First-principles data

compound; space group; theory; mean distance from the Hf site to its 12 nearest neighbours [Å]
Hf4NbWAl6; C2/m, #12; r²SCAN; 2.936